{"compound": "gas-phase reaction Hf(NMe2)3(iPr-amd) → Hf(NMe2)3 + iPr-amd", "system": "iPr-amd: N,N'-diisopropylacetamidinato", "method": "ωB97M(2)//PBE0-D3(BJ)", "remark": "not checked against measurements", "bond dissociation energy at 298 K (as an enthalpy) [kJ mol⁻¹]": 491.5}
{"compound": "gas-phase reaction LaI3 → LaI2 + I", "method": "ωB97M-V//PBE0-D3(BJ)", "remark": "not checked against measurements", "bond dissociation energy at 298 K (as an enthalpy) [kJ mol⁻¹]": 372.8, "Gibbs free energy of reaction at 298 K and 1 bar [kJ mol⁻¹]": 334, "Gibbs free energy of reaction at 500 K and 1 bar [kJ mol⁻¹]": 306, "Gibbs free energy of reaction at 700 K and 1 bar [kJ mol⁻¹]": 277}
{"compound": "gas-phase reaction SnCl3(NiPr2) → SnCl3 + NiPr2", "method": "r2SCAN-D4//PBE0-D3(BJ)", "remark": "not checked against measurements", "bond dissociation energy at 298 K (as an enthalpy) [kJ mol⁻¹]": 213.1}
{"compound": "the gas-phase reaction SiCl2(AsH3) → SiCl2 + AsH3", "method": "ωB97M(2)//PBE0-D3(BJ)", "remark": "not checked against measurements", "bond dissociation energy at 298 K (as an enthalpy) [kJ mol⁻¹]": 18.3}
{"compound": "gas-phase reaction Mo(NtBu)2(OH)2 → Mo(NtBu)2(OH) + OH", "method": "r2SCAN-D4//PBE0-D3(BJ)", "remark": "not checked against measurements", "bond dissociation energy at 298 K (as an enthalpy) [kJ mol⁻¹]": 431.8}
{"compound": "gas-phase reaction SiH3(OMe) → SiH3 + OMe", "method": "ωB97M-V//PBE0-D3(BJ)", "remark": "not checked against measurements", "bond dissociation energy at 298 K (as an enthalpy) [kJ mol⁻¹]": 456.8, "Gibbs free energy of reaction at 298 K and 1 bar [kJ mol⁻¹]": 411, "Gibbs free energy of reaction at 500 K and 1 bar [kJ mol⁻¹]": 379, "Gibbs free energy of reaction at 700 K and 1 bar [kJ mol⁻¹]": 347}
{"compound": "gas-phase reaction ScCl3(NH3) → ScCl3 + NH3", "method": "r2SCAN-D4//PBE0-D3(BJ)", "remark": "not checked against measurements", "bond dissociation energy at 298 K (as an enthalpy) [kJ mol⁻¹]": 151.3}
{"compound": "gas-phase reaction TaF2 → TaF + F", "method": "PBE0-D3(BJ)", "remark": "a ground state's spin is unsure; spin-orbit coupling is treated only roughly", "bond dissociation energy at 298 K (as an enthalpy) [kJ mol⁻¹]": 658.5, "reaction entropy at 298 K and 1 bar [J/(mol K)]": 104}
{"compound": "gas-phase reaction NiMe2(tmeda) → NiMe(tmeda) + Me", "system": "tmeda: tetramethylethylenediamine", "method": "CCSD(T)//PBE0-D3(BJ)", "bond dissociation energy at 298 K (as an enthalpy) [kJ mol⁻¹]": 227.8}
{"compound": "gas-phase reaction TaCl4(OPh) → TaCl4 + OPh", "method": "PBE0-D3(BJ)", "remark": "not checked against measurements", "bond dissociation energy at 298 K (as an enthalpy) [kJ mol⁻¹]": 304.5, "reaction entropy at 298 K and 1 bar [J/(mol K)]": 182}
{"compound": "gas-phase reaction SnMe3(NH2) → SnMe2(NH2) + Me", "method": "ωB97M-V//PBE0-D3(BJ)", "bond dissociation energy at 298 K (as an enthalpy) [kJ mol⁻¹]": 282.7, "Gibbs free energy of reaction at 298 K and 1 bar [kJ mol⁻¹]": 238, "Gibbs free energy of reaction at 500 K and 1 bar [kJ mol⁻¹]": 206, "Gibbs free energy of reaction at 700 K and 1 bar [kJ mol⁻¹]": 174}
{"compound": "gas-phase reaction TiCl2(NMe2)2 → TiCl(NMe2)2 + Cl", "method": "ωB97M(2)//PBE0-D3(BJ)", "bond dissociation energy at 298 K (as an enthalpy) [kJ mol⁻¹]": 450.0}
{"compound": "gas-phase reaction TaCl(NMe2)4 → Ta(NMe2)4 + Cl", "method": "ωB97M(2)//PBE0-D3(BJ)", "bond dissociation energy at 298 K (as an enthalpy) [kJ mol⁻¹]": 426.2}
{"compound": "gas-phase reaction Mo(CO)5(PF3) → Mo(CO)4(PF3) + CO", "method": "r2SCAN-D4//PBE0-D3(BJ)", "remark": "this method missed its lab check", "bond dissociation energy at 298 K (as an enthalpy) [kJ mol⁻¹]": 174.7}
{"compound": "the gas-phase reaction GeCl4(NMe3) → GeCl4 + NMe3", "method": "r2SCAN-D4//PBE0-D3(BJ)", "remark": "not checked against measurements", "bond dissociation energy at 298 K (as an enthalpy) [kJ mol⁻¹]": 22.5}
{"compound": "the gas-phase reaction TaMeF4 → TaMeF3 + F", "method": "r2SCAN-D4//PBE0-D3(BJ)", "bond dissociation energy at 298 K (as an enthalpy) [kJ mol⁻¹]": 597.4}